Simulation summary

Compound; Space group; Case; Functional; Remark; Conductance in the ballistic limit (Fermi energy shifted by -0.2 eV) [G₀]; Conductance in the ballistic limit (Fermi energy shifted by -0.1 eV) [G₀]; Conductance in the ballistic limit (Fermi energy shifted by +0.1 eV) [G₀]; Conductance in the ballistic limit (Fermi energy shifted by +0.2 eV) [G₀]
W2N; I41/amd; free-standing 0.48 nm diameter [001] nanowire, 12 atoms per repeat, as W8N4, 300 K, current along the wire; PBEsol on rescaled r2SCAN geometries; "not checked against measurements; functionals differ widely on its moments"; 0.381; 1.04; 1.62; 1.35